First-principles data

TaW<sub>2</sub>B<sub>6</sub> (R-3m, rhombohedral); DFT-PBEsol (remark: doubtful: the cell and its end members may not have kept one structure); energy of mixing from TaB2 and WB2 in the P6/mmm structure -12.69 meV/atom